Relaxed structures from a DFT study of N on C's site at the C core of the Frank partial of vacancy type in SiC (P63mc)

They can include metastable forms and reference structures, such as a clean host or a free molecule. Learned potentials proposed many of the starting structures, and made any amorphous part.

The defect in the dipole's cell (C359NSi360, charge +1), relaxed in r2SCAN:
720
Lattice="15.9459 -19.0004 0.0069 16.0182 19.0004 0.1043 0 0 12.3107" pbc="T T T"
C 15.936 -9.072 0.031
Si 19.472 -8.428 0.05
C 21.252 -8.989 0.053
C 14.196 -6.487 0.05
C 19.481 -6.542 0.073
Si 15.982 -5.928 0.069
Si 21.236 -5.861 0.075
C 16.03 -4.058 0.105
C 21.253 -3.996 0.095
C 10.71 -3.713 0.066
Si 17.794 -3.435 0.111
Si 12.551 -3.338 0.103
C 8.95 2.859 0.138
Si 21.248 3.989 0.147
C 10.683 5.607 0.119
Si 7.119 5.769 0.064
C 21.275 5.849 0.106
C 16.007 5.929 0.124
Si 12.458 6.378 0.121
Si 17.769 6.569 0.116
C 7.127 7.667 0.065
C 12.467 8.255 0.098
C 17.767 8.461 0.091
Si 10.661 8.689 0.087
Si 15.991 9.077 0.091
C 10.664 10.568 0.066
C 17.871 -1.563 0.151
C 12.688 -1.511 0.187
Si 10.979 -0.874 0.236
Si 16.131 -0.934 0.162
Si 21.358 -0.912 0.152
C 16.121 0.931 0.194
Si 14.386 1.55 0.208
Si 19.538 1.551 0.223
C 14.289 3.41 0.164
C 19.491 3.422 0.157
Si 10.727 3.75 0.162
Si 16.03 4.056 0.154
C 11.03 0.918 0.293
C 21.275 0.917 0.305
Si 9.214 1.02 0.402
Si 6.353 -0.081 1.153
C 4.496 -0.382 1.33
C 25.261 0.461 1.345
C 8.001 -3.336 1.406
C 2.624 -2.91 1.442
Si 4.448 -2.358 1.417
Si 0.793 0.328 1.422
C 16.791 -16.749 1.468
C 18.62 -14.193 1.522
C 13.235 -14.037 1.5
Si 15.032 -13.485 1.513
C 15.043 -11.568 1.543
C 9.732 -11.1 1.518
Si 13.286 -10.822 1.536
C 7.946 -8.391 1.5
Si 11.515 -8.15 1.538
C 6.166 -5.685 1.476
Si 7.974 -5.246 1.462
Si 24.228 -1.101 1.539
C 30.9 -0.304 1.535
Si 27.188 0.533 1.478
N 6.34 2.545 1.515
Si 2.666 2.888 1.47
Si 20.4 -13.494 1.551
C 20.401 -11.575 1.576
Si 18.605 -10.987 1.563
C 18.598 -9.091 1.582
C 13.267 -8.93 1.555
C 23.925 -8.739 1.602
Si 16.829 -8.453 1.578
Si 22.118 -8.298 1.597
C 16.844 -6.565 1.604
C 22.118 -6.432 1.611
C 11.521 -6.267 1.556
Si 18.61 -5.933 1.615
Si 13.341 -5.832 1.592
Si 23.866 -5.706 1.601
C 18.646 -4.061 1.643
C 13.397 -3.982 1.638
C 23.845 -3.886 1.598
Si 20.396 -3.401 1.643
Si 9.822 -3.02 1.608
Si 25.499 -2.972 1.592
C 29.113 -2.93 1.565
C 27.369 2.521 1.561
Si 29.189 3.028 1.574
Si 8.033 3.371 1.639
Si 23.878 3.799 1.577
C 8.029 5.25 1.622
C 23.933 5.646 1.588
Si 25.754 6.002 1.601
Si 9.782 6.115 1.649
Si 20.414 6.505 1.643
C 9.798 7.991 1.63
Si 7.983 8.387 1.607
C 15.122 8.422 1.635
C 20.416 8.388 1.621
Si 23.994 8.718 1.608
Si 13.329 8.944 1.632
Si 18.654 9.072 1.625
C 13.319 10.843 1.608
C 18.64 10.972 1.606
Si 11.512 11.303 1.602
Si 22.202 11.404 1.602
Si 16.857 11.629 1.604
C 11.497 13.218 1.589
C 16.84 13.553 1.582
Si 13.218 14.09 1.58
Si 18.635 14.159 1.575
Si 14.974 16.757 1.553
Si 15.183 -3.417 1.65
C 15.274 -1.553 1.699
C 20.489 -1.541 1.684
Si 13.548 -0.916 1.725
Si 18.73 -0.936 1.695
Si 16.957 1.562 1.732
C 11.673 3.321 1.706
C 16.892 3.438 1.696
C 22.093 3.359 1.69
Si 13.408 3.991 1.697
Si 18.64 4.054 1.691
C 13.369 5.841 1.664
C 18.639 5.93 1.659
Si 15.125 6.536 1.659
C 9.945 -1.186 1.802
C 13.561 0.926 1.756
C 18.694 0.929 1.752
Si 11.823 1.506 1.806
Si 22.167 1.514 1.883
C 8.758 -0.082 2.035
C 7.293 -0.592 2.604
Si 24.48 1.275 2.831
Si 7.187 -2.555 2.912
C 1.731 -0.321 2.947
Si 3.575 0.307 2.919
C 14.046 -16.69 3.003
Si 15.876 -16.094 3.012
C 15.916 -14.17 3.047
Si 12.383 -13.297 3.044
Si 8.849 -7.857 3.04
C 8.835 -5.957 3.019
Si 5.312 -4.967 3.009
C 5.347 -3.017 2.968
C 28.064 -0.268 3.039
C 3.62 2.245 2.982
Si 5.408 2.979 3.034
Si 17.711 -13.549 3.064
C 17.718 -11.632 3.095
C 12.385 -11.384 3.07
Si 15.942 -10.966 3.088
Si 21.263 -10.872 3.125
Si 10.638 -10.571 3.06
C 15.936 -9.072 3.109
C 21.252 -8.988 3.131
C 10.602 -8.679 3.071
Si 14.179 -8.365 3.101
Si 19.472 -8.428 3.128
Si 24.8 -8.034 3.142
C 14.196 -6.487 3.128
C 24.801 -6.165 3.139
Si 15.982 -5.928 3.147
Si 10.664 -5.577 3.095
Si 26.523 -5.263 3.135
C 10.708 -3.711 3.145
Si 22.992 -3.313 3.137
C 26.496 -3.334 3.128
Si 28.16 -2.331 3.099
C 23.155 -1.417 3.111
Si 29.963 0.358 3.071
C 24.7 3.093 3.094
Si 26.545 3.325 3.111
C 5.379 4.905 3.09
C 26.603 5.247 3.135
Si 23.074 6.327 3.139
C 7.127 7.669 3.146
C 23.077 8.202 3.145
C 10.664 10.568 3.144
C 21.303 10.842 3.143
C 15.974 10.98 3.147
Si 14.175 11.553 3.143
Si 19.537 11.578 3.141
C 14.149 13.496 3.122
C 19.527 13.5 3.119
Si 15.929 14.187 3.118
C 15.907 16.119 3.094
Si 17.728 16.749 3.084
C 19.481 -6.542 3.15
Si 21.236 -5.86 3.154
C 16.03 -4.057 3.183
C 21.253 -3.995 3.173
Si 17.794 -3.435 3.189
Si 12.549 -3.337 3.181
C 17.871 -1.563 3.229
Si 16.131 -0.934 3.24
Si 21.358 -0.912 3.229
C 8.964 2.866 3.186
C 14.289 3.41 3.241
C 19.491 3.422 3.235
Si 10.73 3.753 3.228
Si 21.248 3.989 3.225
Si 16.03 4.056 3.232
C 10.686 5.609 3.195
Si 7.119 5.773 3.153
C 21.275 5.85 3.184
C 16.008 5.929 3.202
Si 12.459 6.378 3.198
Si 17.769 6.569 3.194
C 12.468 8.256 3.175
C 17.767 8.461 3.169
Si 10.662 8.689 3.167
Si 21.32 8.95 3.156
Si 15.991 9.077 3.169
C 12.686 -1.51 3.264
Si 10.976 -0.872 3.314
C 16.121 0.931 3.271
Si 14.386 1.55 3.285
Si 19.538 1.551 3.301
C 11.029 0.919 3.368
C 21.275 0.917 3.383
Si 9.213 1.025 3.467
Si 6.337 0.231 4.297
C 4.492 -0.361 4.418
C 25.261 0.461 4.423
C 16.795 -16.751 4.541
Si 7.972 -5.238 4.542
C 8 -3.329 4.487
C 2.629 -2.904 4.519
Si 4.454 -2.316 4.496
Si 0.793 0.326 4.499
C 6.348 2.294 4.531
Si 2.673 2.885 4.545
C 18.621 -14.196 4.598
C 13.235 -14.037 4.577
Si 15.032 -13.486 4.591
Si 20.401 -13.497 4.636
C 15.043 -11.569 4.621
C 9.731 -11.1 4.595
Si 18.606 -10.988 4.642
Si 13.286 -10.822 4.614
C 13.267 -8.93 4.632
C 7.946 -8.39 4.579
Si 11.515 -8.149 4.616
C 11.521 -6.266 4.634
C 6.166 -5.682 4.554
C 29.113 -2.931 4.643
Si 24.228 -1.101 4.617
C 30.899 -0.304 4.611
Si 27.188 0.533 4.555
C 27.369 2.521 4.639
Si 14.973 16.756 4.631
C 20.4 -11.576 4.657
C 18.598 -9.091 4.66
C 23.925 -8.741 4.68
Si 16.829 -8.453 4.656
Si 22.119 -8.299 4.676
C 16.844 -6.565 4.682
C 22.119 -6.432 4.689
Si 18.61 -5.933 4.693
Si 13.341 -5.832 4.669
Si 23.867 -5.706 4.679
C 18.646 -4.061 4.721
C 13.397 -3.982 4.716
C 23.845 -3.886 4.676
Si 15.182 -3.417 4.728
Si 20.396 -3.402 4.721
Si 9.819 -3.015 4.687
Si 25.499 -2.973 4.67
Si 29.19 3.028 4.651
Si 8.038 3.319 4.712
Si 23.878 3.799 4.655
C 8.029 5.225 4.697
C 23.933 5.645 4.666
C 13.369 5.841 4.741
C 18.639 5.93 4.736
Si 25.754 6.002 4.678
Si 9.779 6.105 4.727
Si 15.124 6.536 4.737
Si 20.414 6.505 4.721
C 9.797 7.986 4.707
Si 7.984 8.384 4.688
C 15.122 8.422 4.713
C 20.416 8.388 4.699
Si 23.994 8.719 4.686
Si 13.329 8.943 4.71
Si 18.654 9.073 4.703
C 13.319 10.843 4.686
C 18.641 10.973 4.684
Si 11.512 11.303 4.681
Si 22.203 11.406 4.68
Si 16.857 11.631 4.681
C 11.497 13.218 4.667
C 16.842 13.554 4.66
Si 13.218 14.09 4.658
Si 18.637 14.168 4.653
C 15.274 -1.552 4.776
C 20.489 -1.541 4.762
Si 13.548 -0.915 4.802
Si 18.73 -0.936 4.772
C 13.56 0.927 4.833
C 18.693 0.929 4.83
Si 16.956 1.562 4.81
C 11.669 3.321 4.78
C 16.892 3.438 4.774
C 22.093 3.359 4.768
Si 13.406 3.99 4.774
Si 18.64 4.054 4.769
C 9.942 -1.181 4.88
Si 11.821 1.506 4.883
Si 22.167 1.514 4.96
C 8.755 -0.067 5.114
C 7.275 -0.557 5.675
Si 24.48 1.275 5.909
C 5.345 -3.007 6.043
Si 7.178 -2.515 5.976
C 1.72 -0.325 6.028
Si 3.562 0.305 5.995
C 14.047 -16.691 6.08
Si 15.878 -16.095 6.09
C 15.916 -14.172 6.124
Si 17.712 -13.552 6.142
Si 12.383 -13.297 6.121
C 12.385 -11.384 6.148
Si 10.638 -10.571 6.138
C 10.601 -8.679 6.148
Si 8.849 -7.855 6.118
C 8.834 -5.954 6.096
Si 5.312 -4.955 6.085
C 28.064 -0.268 6.116
Si 29.963 0.357 6.148
C 3.59 2.238 6.076
Si 5.4 2.915 6.104
C 17.718 -11.635 6.172
Si 15.942 -10.967 6.166
Si 21.265 -10.876 6.203
C 15.936 -9.072 6.187
C 21.253 -8.991 6.209
Si 14.179 -8.365 6.179
Si 19.473 -8.43 6.206
Si 24.8 -8.035 6.22
C 14.197 -6.487 6.205
C 19.482 -6.543 6.228
C 24.801 -6.165 6.217
Si 15.983 -5.928 6.224
Si 21.236 -5.861 6.231
Si 10.663 -5.575 6.172
Si 26.523 -5.264 6.213
C 10.708 -3.709 6.222
Si 22.992 -3.313 6.214
C 26.495 -3.334 6.206
Si 28.16 -2.331 6.177
C 23.155 -1.417 6.188
C 24.7 3.093 6.172
Si 26.545 3.325 6.188
C 5.384 4.875 6.159
C 26.603 5.247 6.213
Si 7.119 5.754 6.226
Si 23.074 6.327 6.216
C 7.127 7.659 6.222
C 23.076 8.202 6.223
C 17.767 8.462 6.247
Si 10.661 8.686 6.244
Si 21.32 8.951 6.234
Si 15.991 9.077 6.247
C 10.664 10.566 6.222
C 21.303 10.843 6.221
C 15.974 10.981 6.225
Si 14.175 11.553 6.22
Si 19.538 11.581 6.219
C 14.148 13.495 6.2
C 19.529 13.504 6.196
Si 15.929 14.187 6.195
C 15.905 16.117 6.172
Si 17.726 16.748 6.161
C 16.03 -4.058 6.261
C 21.253 -3.996 6.251
Si 17.794 -3.435 6.266
Si 12.549 -3.337 6.259
C 17.871 -1.563 6.306
C 12.687 -1.511 6.342
Si 16.131 -0.934 6.317
Si 21.358 -0.912 6.307
C 16.12 0.931 6.349
C 8.983 2.866 6.274
C 14.287 3.409 6.318
C 19.491 3.422 6.313
Si 10.731 3.749 6.31
Si 21.248 3.989 6.303
Si 16.029 4.056 6.309
C 10.687 5.606 6.273
C 21.275 5.849 6.262
C 16.007 5.929 6.28
Si 12.458 6.377 6.276
Si 17.769 6.569 6.271
C 12.468 8.255 6.253
Si 10.977 -0.872 6.391
C 11.035 0.917 6.448
Si 14.385 1.55 6.362
Si 19.538 1.551 6.379
C 21.275 0.917 6.46
Si 9.218 1.025 6.547
Si 6.349 0.232 7.373
C 4.491 -0.358 7.496
C 25.261 0.461 7.5
C 16.787 -16.753 7.624
C 6.166 -5.678 7.63
Si 7.971 -5.23 7.615
C 7.998 -3.319 7.558
C 2.628 -2.904 7.597
Si 4.454 -2.311 7.57
Si 0.788 0.324 7.578
Si 27.188 0.532 7.633
C 6.347 2.287 7.639
Si 2.664 2.881 7.626
C 18.62 -14.199 7.677
C 13.236 -14.037 7.655
Si 15.032 -13.487 7.668
Si 20.407 -13.514 7.707
C 15.043 -11.569 7.698
C 20.403 -11.586 7.732
C 9.731 -11.1 7.673
Si 18.608 -10.993 7.719
Si 13.286 -10.822 7.691
C 18.599 -9.094 7.737
C 13.267 -8.93 7.71
Si 16.83 -8.454 7.733
C 7.945 -8.39 7.655
Si 11.515 -8.149 7.693
C 11.521 -6.266 7.711
Si 13.341 -5.832 7.747
Si 25.499 -2.973 7.748
C 29.112 -2.932 7.721
Si 24.228 -1.101 7.695
C 30.896 -0.305 7.69
C 27.37 2.521 7.717
Si 29.191 3.027 7.729
Si 23.878 3.799 7.732
C 23.933 5.645 7.743
C 11.497 13.217 7.745
C 16.842 13.555 7.737
Si 13.218 14.089 7.736
Si 18.638 14.169 7.73
Si 14.972 16.755 7.708
C 23.925 -8.743 7.757
Si 22.119 -8.3 7.753
C 16.845 -6.566 7.76
C 22.119 -6.433 7.767
Si 18.61 -5.934 7.77
Si 23.867 -5.706 7.757
C 18.646 -4.061 7.799
C 13.397 -3.983 7.793
C 23.845 -3.887 7.754
Si 15.183 -3.417 7.805
Si 20.396 -3.402 7.798
Si 9.817 -3.014 7.763
C 20.489 -1.541 7.84
Si 18.73 -0.936 7.85
Si 8.036 3.312 7.789
C 22.093 3.359 7.846
Si 18.639 4.054 7.847
C 8.028 5.22 7.776
C 13.369 5.841 7.819
C 18.639 5.93 7.814
Si 25.754 6.002 7.756
Si 9.778 6.102 7.803
Si 15.124 6.536 7.814
Si 20.413 6.505 7.799
C 9.797 7.984 7.785
Si 7.983 8.38 7.763
C 15.122 8.422 7.79
C 20.416 8.388 7.776
Si 23.994 8.719 7.763
Si 13.329 8.943 7.787
Si 18.654 9.074 7.78
C 13.319 10.842 7.763
C 18.641 10.974 7.761
Si 11.511 11.302 7.758
Si 22.203 11.409 7.756
Si 16.858 11.631 7.759
C 15.274 -1.553 7.854
Si 13.548 -0.916 7.879
C 13.562 0.926 7.912
C 18.693 0.929 7.907
Si 16.955 1.562 7.888
C 11.673 3.32 7.862
C 16.891 3.438 7.852
Si 13.407 3.99 7.853
C 9.945 -1.181 7.959
Si 11.824 1.506 7.962
Si 22.167 1.514 8.038
C 8.759 -0.071 8.197
C 7.278 -0.56 8.761
Si 7.178 -2.518 9.049
Si 24.48 1.275 8.986
C 5.346 -3.008 9.12
C 1.721 -0.325 9.107
Si 3.563 0.304 9.067
C 14.047 -16.691 9.16
Si 15.878 -16.095 9.17
C 15.917 -14.172 9.203
Si 17.713 -13.553 9.219
Si 12.383 -13.297 9.199
C 12.385 -11.384 9.226
Si 15.943 -10.967 9.243
Si 10.638 -10.571 9.215
C 10.602 -8.679 9.225
Si 8.849 -7.856 9.193
C 8.835 -5.956 9.17
Si 10.664 -5.576 9.249
Si 5.312 -4.957 9.16
C 28.063 -0.268 9.195
Si 29.962 0.357 9.227
C 3.59 2.237 9.159
Si 5.4 2.914 9.195
C 24.7 3.093 9.249
C 5.385 4.873 9.241
C 15.905 16.117 9.25
Si 17.726 16.748 9.237
C 17.719 -11.635 9.25
Si 21.266 -10.878 9.278
C 15.937 -9.073 9.264
C 21.253 -8.992 9.286
Si 14.179 -8.365 9.256
Si 19.474 -8.43 9.283
Si 24.8 -8.035 9.297
C 14.197 -6.488 9.283
C 19.482 -6.543 9.306
C 24.801 -6.165 9.294
Si 15.983 -5.928 9.302
Si 21.236 -5.861 9.308
Si 26.523 -5.264 9.29
C 16.03 -4.058 9.338
C 21.253 -3.996 9.328
C 10.709 -3.71 9.298
Si 17.794 -3.435 9.344
Si 12.55 -3.338 9.336
Si 22.991 -3.313 9.292
C 26.495 -3.334 9.284
Si 28.16 -2.331 9.255
C 23.155 -1.417 9.266
Si 26.545 3.325 9.266
C 26.603 5.247 9.29
Si 7.119 5.753 9.301
C 21.275 5.849 9.339
Si 23.074 6.327 9.294
Si 17.769 6.569 9.349
C 7.128 7.658 9.3
C 23.076 8.202 9.3
C 12.468 8.254 9.331
C 17.767 8.461 9.324
Si 10.661 8.686 9.321
Si 21.32 8.951 9.31
Si 15.991 9.077 9.324
C 10.664 10.566 9.299
C 21.303 10.842 9.297
C 15.974 10.981 9.302
Si 14.175 11.553 9.298
Si 19.538 11.581 9.296
C 14.148 13.495 9.278
C 19.529 13.503 9.274
Si 15.928 14.187 9.272
C 17.871 -1.563 9.384
C 12.688 -1.511 9.42
Si 16.131 -0.934 9.395
Si 21.358 -0.912 9.385
C 16.121 0.931 9.427
Si 14.385 1.55 9.441
C 8.982 2.863 9.357
C 14.287 3.409 9.398
C 19.491 3.422 9.39
Si 10.73 3.749 9.388
Si 21.248 3.989 9.38
Si 16.028 4.056 9.388
C 10.686 5.606 9.351
C 16.007 5.929 9.357
Si 12.457 6.377 9.353
Si 10.978 -0.873 9.468
C 11.036 0.916 9.528
C 21.275 0.917 9.538
Si 19.538 1.551 9.456
Si 9.219 1.023 9.625
Si 6.348 0.228 10.44
C 8.003 -3.335 10.628
Si 4.454 -2.317 10.644
C 4.496 -0.361 10.572
C 25.261 0.461 10.578
C 16.794 -16.751 10.706
C 13.235 -14.037 10.733
Si 15.032 -13.486 10.746
C 7.946 -8.391 10.732
C 6.166 -5.684 10.706
Si 7.974 -5.244 10.69
C 2.629 -2.905 10.675
Si 0.791 0.325 10.655
Si 27.187 0.533 10.711
Si 2.674 2.884 10.707
C 18.622 -14.197 10.756
Si 20.404 -13.504 10.78
C 15.043 -11.569 10.776
C 20.402 -11.581 10.808
C 9.731 -11.1 10.75
Si 18.607 -10.99 10.795
Si 13.286 -10.822 10.769
C 18.599 -9.092 10.815
C 13.267 -8.93 10.787
C 23.925 -8.742 10.834
Si 16.83 -8.454 10.81
Si 22.119 -8.299 10.829
Si 11.515 -8.149 10.771
C 16.844 -6.565 10.837
C 22.119 -6.433 10.844
C 11.521 -6.267 10.788
Si 18.61 -5.933 10.847
Si 13.341 -5.833 10.824
Si 23.867 -5.706 10.834
C 23.845 -3.887 10.831
Si 9.823 -3.02 10.841
Si 25.499 -2.973 10.825
C 29.113 -2.931 10.799
Si 24.228 -1.101 10.772
C 30.898 -0.304 10.769
C 6.351 2.287 10.752
C 27.369 2.521 10.795
Si 29.19 3.028 10.807
Si 23.878 3.799 10.81
C 23.933 5.645 10.821
Si 25.754 6.002 10.833
Si 7.984 8.383 10.838
Si 23.994 8.718 10.84
C 13.319 10.843 10.841
C 18.641 10.972 10.838
Si 11.512 11.302 10.835
Si 22.203 11.405 10.833
Si 16.857 11.63 10.836
C 11.497 13.217 10.822
C 16.841 13.554 10.815
Si 13.218 14.09 10.813
Si 18.637 14.167 10.807
Si 14.973 16.756 10.785
C 18.646 -4.061 10.876
C 13.397 -3.983 10.871
Si 15.183 -3.417 10.883
Si 20.396 -3.401 10.876
C 15.275 -1.553 10.931
C 20.489 -1.541 10.917
Si 18.73 -0.936 10.928
Si 8.036 3.316 10.867
C 11.666 3.32 10.944
C 16.892 3.438 10.93
C 22.093 3.359 10.923
Si 13.404 3.99 10.932
Si 18.64 4.054 10.924
C 8.028 5.223 10.855
C 13.368 5.841 10.897
C 18.639 5.93 10.891
Si 9.778 6.104 10.881
Si 15.124 6.536 10.892
Si 20.414 6.505 10.876
C 9.797 7.985 10.863
C 15.122 8.422 10.868
C 20.416 8.388 10.854
Si 13.329 8.943 10.865
Si 18.654 9.073 10.858
C 9.946 -1.186 11.039
Si 13.549 -0.915 10.957
C 13.561 0.927 10.991
C 18.693 0.929 10.985
Si 11.822 1.506 11.041
Si 16.956 1.562 10.965
Si 22.167 1.514 11.115
C 8.758 -0.087 11.284
C 7.285 -0.6 11.812
Si 7.183 -2.58 12.125
Si 3.569 0.306 12.135
Si 24.48 1.275 12.064
C 14.046 -16.69 12.237
Si 15.876 -16.094 12.247
C 8.835 -5.957 12.249
Si 5.31 -4.973 12.237
C 5.343 -3.025 12.196
C 1.728 -0.322 12.185
C 15.916 -14.17 12.28
Si 17.712 -13.549 12.296
Si 12.383 -13.297 12.276
C 17.718 -11.633 12.327
C 12.385 -11.384 12.303
Si 15.942 -10.966 12.32
Si 10.638 -10.571 12.293
C 10.602 -8.68 12.303
Si 14.179 -8.365 12.334
Si 8.849 -7.858 12.272
Si 10.664 -5.578 12.327
Si 28.16 -2.331 12.333
C 23.155 -1.417 12.344
C 28.064 -0.268 12.272
Si 29.963 0.358 12.304
C 3.617 2.241 12.253
Si 5.414 2.955 12.284
C 24.7 3.093 12.327
Si 26.545 3.325 12.344
C 5.382 4.891 12.315
Si 15.929 14.187 12.35
C 15.907 16.119 12.328
Si 17.727 16.748 12.313
Si 21.264 -10.872 12.355
Si 24.8 -8.034 12.374
C 24.801 -6.165 12.372
Si 26.523 -5.264 12.368
Si 22.992 -3.313 12.37
C 26.496 -3.334 12.361
C 26.603 5.247 12.368
Si 23.074 6.327 12.372
C 23.077 8.202 12.378
Si 21.32 8.95 12.388
C 21.303 10.841 12.375
C 15.974 10.98 12.379
Si 14.175 11.553 12.375
Si 19.536 11.576 12.373
C 14.149 13.496 12.355
C 19.526 13.498 12.351
